Calculated properties

With HSE06 ΔSCF on r2SCAN+rVV10 geometries, we obtain for an Al atom (in C2H6Al; bonded to 2 C, and to 2 O of the surface) of reacted AlMe3 (split into C2H6Al (on O) and CH3 (on Zn)) on hydroxylated wurtzite ZnO(0001), with 5.6 bridging OH per nm² (coverage 0.92 per nm²) (remark: not checked against measurements; the slab has an unscreened polarization field; other products may be lower) a core-level Al 2p3/2 binding-energy shift (relative to Al bonded to 3 C in gaseous AlMe3) of -3.30 eV. Calculations on the wet-etch reaction in which aqueous F⁻ breaks the Si-Si bond of silicon modeled as a Si(SiH3)F2-SiH3 cluster (with 2 extra explicit water molecules and 1 M etchant, via an associative route) with DLPNO-CCSD(T)/CBS//B3LYP-D4 plus ωB97M-V/SMD solvation (remark: this method missed its lab check; the change with temperature is unreliable) yield a log10 of the Eyring rate per bond in s⁻¹ (80 °C, 1 mol/L of etchant) of 3.4. With r2SCAN+rVV10, we obtain for the band of the Hf-Cl stretch of Cl bonded to Hf (one mode per cell) at the reacting site after the step O-H* + O-HfCl3* → (O)2HfCl2* + HCl (earlier: HfCl4 binds at O-H and loses Cl as HCl; one surface proton had also moved) on hydroxylated monoclinic HfO2(001) (bridging OH density 7.6 nm⁻²) (1.1 nm² supercell) (remark: the product may have lower forms; less sure, as it couples to atoms that were held) a share of the named motion in the band of 75 %. Calculations on bond cleavage in adsorbed SiBrCl yielding SiBr* + Cl* on the Mo/Si termination of tetragonal MoSi2(110) with harmonic transition-state theory on RPBE//rev-vdW-DF2 (remark: the saddle is mainly another motion than the bond's breaking) yield a log10 of the forward rate constant in s⁻¹ (200 °C) of 8.1, a log10 of the forward rate constant in s⁻¹ (300 °C) of 8.9, a log10 of the forward rate constant in s⁻¹ (400 °C) of 9.4 and a log10 of the backward rate constant in s⁻¹ (300 °C, per site at unit coverages) of 7.3. Calculations on B_W substitutional defect in amorphous W64B20N16 (arithmetic mean over sites) with r²SCAN (remark: not checked against measurements; a learned potential made the glass) yield a substitution energy (against bulk B and bulk W) of 1.18 eV. With optB86b-vdW on r2SCAN geometries, we obtain for Bi migration by the vacancy mechanism in TiN [Fm-3m] (on N's site, paired with a vacancy of N) (remark: the same calculation in r2SCAN missed its lab check) an activation energy of diffusion at a fixed vacancy concentration of 2.66 eV. Calculations on Cu incorporated on the Ge sublattice in tetragonal GeO2 (charge -2, spin 1/2, about C2h symmetry, nucleus: Ge with 6 O at 1.79 to 1.93 Å, 3.44 Å from the atom with the most spin, mean of 4 alike) with r2SCAN on HSE06 geometries yield a quadrupole coupling eQVzz/h of ⁷³Ge of 37.1 MHz and a net spin on the atom (in its Voronoi cell) of -0.002 electrons. With RPBE//rev-vdW-DF2, we obtain for the reaction Mo((CH3)3CN)2Cl2* → Mo((CH3)3CN)Cl2* + (CH3)3CN* on Mo(110) precovered with 5.7 CH3 per nm² (1.75 nm² surface supercell) (remark: the barrier may be too high, as the path starts above the reactants' lowest state) an energy of the transition state relative to the gas-phase reactant of 2.96 eV and an energy of the transition state less that on the clean surface, both relative to the gas of 4.52 eV. With HSE06 at r2SCAN's lattice, we obtain for an O monovacancy next to N incorporated on the O sublattice in rutile SnO2 (charge state +1, Cs symmetry, close to C2v) a mean distance from N to 2 Sn neighbours (for the defect's N) of 1.974 Å. Calculations on a Si atom (bonded to 2 O at 1.63 to 1.66 Å, 1 N at 1.72 Å and 1 Si at 2.30 Å; 1.4 Å from the defect's centre; 0.5 Å into the amorphous SiO2 from the interface) at an O vacancy (charge 0; 0.2 Å into the amorphous SiO2 from the interface) in a stack of SiO2/Si3N4 interface with PBEsol ΔSCF on HSE06 geometries (remark: atoms' shifts narrowly missed their lab check; one small model of the interface; the frozen core made Si's shifts 12% too large in test molecules; includes this model's interface dipole) yield a core-level Si 2p binding-energy shift (relative to the mean line inside the amorphous Si3N4 without the defect) of 0.27 eV, an initial-state part of the Si 2p shift (relative to the mean line inside the amorphous Si3N4 without the defect) of 0.07 eV and a final-state (screening) part of the Si 2p shift (relative to the mean line inside the amorphous Si3N4 without the defect) of 0.20 eV. Calculations on a dangling bond on Si back-bonded to one Ge, one O and one Si near the interface between SiO2 and Si0.5Ge0.5(001) strained to the Si lattice (0.7 Å into the Si0.5Ge0.5 from interface 2, total charge 0, reaction: Si• + HF → Si-F + H) with r²SCAN (remark: one path at one site in one model; the released atom ends up bonded, not free; an end point may not be fully relaxed; more than one step, with one saddle converged; not checked against measurements) yield an energy of the transition state relative to the neutral dangling bond alone and HF in the gas of 0.48 eV. Calculations on an O atom (bonded to 1 Ga and 3 Zn; 3.45 Å from the defect) at an O vacancy with one H 3.0 Å away (charge -1; as H on metal; the missing O was bonded to 2 Ga and 2 Zn; the metals nearest to the vacant site are Ga at 1.1 Å, Ga at 1.7 Å, Zn at 2.5 Å, Ga at 3.2 Å and Zn at 3.4 Å) in amorphous Ga-Zn-O with Ga:Zn = 2:1 with LAK on r2SCAN geometries (remark: such values missed their lab check; a learned potential made the glass; metals trap two of the electrons; includes a lasting rearrangement of the glass; the sign means little, as η is near 1) yield a quadrupole coupling C_Q of ¹⁷O of 3.51 MHz. With RPBE//rev-vdW-DF2, we obtain for O3 adsorbed on Ru(0001) precovered with 2.0 tmm per nm² (1.02 nm² cell, tmm: trimethylenemethane) (remark: the same calculation in rev-vdW-DF2 missed its lab check on clean surfaces; an adsorbed state may be short-lived; it may split as it lands) an adsorption energy (negative if bound) of -1.91 eV. With ωB97X-D3(BJ), we obtain for the CpTa(CO)4 + N2H4 gas-phase protolysis to Ta(NH2NH)(CO)4 + CpH a reaction entropy at 298 K and 1 bar of 10.6 J/(mol K) and a zero-point contribution to the reaction enthalpy of -4.6 kJ/mol. Calculations on a C dangling bond with three Si neighbors and an added S atom near the polar 4H-SiC/SiO2 interface (4H-SiC(000-1) C-face/SiO2, interface no. 2, 1.0 Å on the semiconductor side) with HSE (remark: one site in one model; a lower structure may be missing; this method missed its lab check) yield a transition level above valence band of 4H-SiC (+1/0) of 0.57 eV and a transition level above valence band of 4H-SiC (0/-1) of 1.61 eV. With harmonic transition-state theory on rev-vdW-DF2, we obtain for the reaction Ni(acac)2* → Ni(CH3C(O)CHC(CH2)O)(acac)* + H* on Ni/Si-terminated NiSi(111) precovered with 5.2 Cl per nm² (1.54 nm² cell, acac: acetylacetonate) (remark: this method missed its lab check on clean surfaces' barriers; the layer rearranges into a higher form than its reference, and a lower one may exist; the search may have missed a lower arrangement of the layer; any barrier to entering the layer is left out; may be too fast, as any rise to the separated fragments isn't counted) a log10 of the reaction probability per collision from the gas (300 °C, if the layer doesn't block it) of -8.0. With PBEsol ΔSCF on r2SCAN geometries, we obtain for a vacancy of Al next to a vacancy of As in zinc-blende AlAs [F-43m] (charge 0, atom: As with 3 Al at 2.40 to 2.43 Å, 2.2 Å from the defect) (remark: such values missed their lab check; one k-point can split like atoms by about 0.3 eV) a core-level As 3d binding-energy shift (relative to the perfect crystal) of -0.86 eV. Calculations on the reaction HF + [SiF3(SiH2BH3)]⁻ → SiF4 + [SiH3(BH3)]⁻ in aqueous solution (in pure water, 1 M undissociated molecules, continuum solvation only) with PBE0-D3(BJ)/SMD//B3LYP-D4 (remark: checked against only a few measurements; the continuum hydrates HF too weakly; continuum solvation is poor at so high a charge) yield a Gibbs energy of reaction at 25 °C of -89.4 kJ/mol. Calculations on the band of the antisymmetric deformation of CH3 bonded to N (the lower in wavenumber of 2 such; 2 modes per cell) at the reacting site before the step NMe2* + H* → HNMe2 (earlier: HNMe2 dissociates at a bond to H) on bare Rh(111) (1.0 nm² cell) with r2SCAN+rVV10 (remark: such values missed their lab check in r2SCAN+rVV10) yield a harmonic wavenumber (intensity-weighted mean) of 1389 cm-1 and a harmonic wavenumber with D in place of H of 996 cm-1. Calculations on Ti incorporated on the Mg sublattice next to B incorporated on the Mg sublattice in MgO [Fm-3m, #225] (charge +2, spin 1/2, about C1 symmetry, nucleus: Ti with 6 O at 1.97 to 2.15 Å, part of the defect and with the most spin) with r2SCAN on HSE06 geometries (remark: transition-metal guests' couplings missed their lab check; the orbital term is left out, and may be large; in a test radical the isotropic part was over 25% off the all-electron value) yield an axial ⁴⁷Ti hyperfine coupling b (A∥ = a + 2b) of 16.3 MHz. Calculations on the reaction Hf* + 4 F* + 4 SiCl4(g) → Hf vacancy + HfCl4(g) + 4 SiFCl3(g) at a top Hf atom (originally bonded to 6 F) on HfF4(-111) (surface unit cell of 1.78 nm²) with RPBE//r2SCAN+rVV10 (remark: r2SCAN+rVV10 missed its lab check on which materials etch) yield an overall reaction energy per atom removed of 0.21 eV. Calculations on the reaction AlCl3(g) → AlCl2* + Cl* (dissociative adsorption; AlCl2 goes to the N rest atom and Cl to the In adatom) at an adatom and the nearest rest atom (bare In and bare N) on clean InN(000-1)-(2×2) with In adatoms (surface cell area 1.30 nm²) with transition-state theory on HSE06-D3(BJ)//r2SCAN+rVV10 (remark: r2SCAN+rVV10 missed its lab check on barriers; the saddle may be that of another motion) yield a log10 of the rate constant of crossing the barrier in s⁻¹ (from the adsorbed state, 400 °C) of 8.5, a log10 of the rate constant of crossing the barrier in s⁻¹ (from the adsorbed state, 550 °C) of 9.4 and a log10 of the rate constant of crossing the barrier in s⁻¹ (from the adsorbed state, 700 °C) of 10.0. Calculations on O bound to the Al vacancy in Ti2AlN [P6_3/mmc, #194] (O adjacent to 3 Ti) with r²SCAN yield a shortest O-Ti distance of 1.95 Å and a distance of O from the nearest ideal Al site (a vacated one) of 1.20 Å. Calculations on one impact of a neutral 50 eV Ar atom on chlorine-terminated silicon (111) surface with one Cl on each topmost atom (0° incidence (along the normal), aimed 0.1 Å from the top Si atom, passing an Cl 2.1 Å above the top at 0.10 Å and an Si at the top at 0.10 Å, slab temperature 0 K, at the time the force on the projectile peaks) with r2SCAN molecular dynamics (remark: the slab is thin for this impact; one trajectory, not a mean) yield a depth of the projectile (below the host's highest atom, negative above it) of -3.17 Å.